First-principles data

Within r2SCAN, rhombohedral Co₃NiO₆ (R3) (remark: doubtful: it includes the strain energy of another functional's geometry) is found to have an energy of mixing from Ni2O3 and Co2O3 in the R-3c structure of 11.62 meV/atom.